Calculated properties

DFT-r2SCAN gives interstitial F in Au [Fm-3m] (most stable site, F next to 4 Au) a d_min(F-Au) of 2.26 Å and a F offset from the nearest ideal Au position of 1.78 Å.